Formula  Symmetry  Functional  Remark  Total magnetic moment per atom [μB/atom]
cubic intermetallic Fe3Zn  Fm-3m  OFR2  -  1.81
tetragonal Sr4As2O  P4/nmm  r²SCAN  -  0.00
Ir3PtP2  I41md  GGA-PBEsol  -  0.00
Lu2Pt2O7  Fd-3m  r²SCAN  -  0.00
Sc7Ge4  C2/m  r²SCAN  -  0.00
tetragonal sodium rhodium silicide NaRhSi  P4/nmm  r2SCAN+rVV10  -  0.00
orthorhombic intermetallic Y3Ni2Sn3  Cmcm  r²SCAN  -  0.00
hexagonal intermetallic Ni3SnBi2  P63/mmc  r²SCAN  -  0.00
Nb2O5  Pmmn  r2SCAN+rVV10  -  0.00
Zr3Sn  Cmcm  r²SCAN  -  0.00
GaCr(BO3)2  R-3  HSE  the magnetic order is undecided  0.30
rhombohedral barium tantalum rhenium oxide BaTaReO7  R-3  r²SCAN  -  0.00